Computed values

tmm adsorbed on Ru(0001), tmm: trimethylenemethane by rev-vdW-DF2 -> shortest bond from adsorbate C to surface Ru 2.16 Å, C-C bond length within the adsorbate 1.45 Å